{"compound": "GeSiS4", "space_group": "I-4", "system": "+1% biaxial strain in the (001) plane", "method": "GLLB-SC", "computed band gap [eV]": 4.0}
{"compound": "Al2GaO6Y", "space_group": "R32, no. 155", "system": "R32 order with 100% unlike pairs", "method": "MACE-MPA-0 (machine-learned potential)", "enthalpy of formation [eV/atom]": -2.8}
{"compound": "IIn2P", "space_group": "R3m, no. 160", "method": "PBE+D3", "me* [m_0]": 0.42}
{"compound": "Eu3Co5Ni3Zn4", "space_group": "P63mc", "method": "PBE+U", "a-axis lattice constant [Å]": 8.738, "unit-cell parameter c [Å]": 7.446}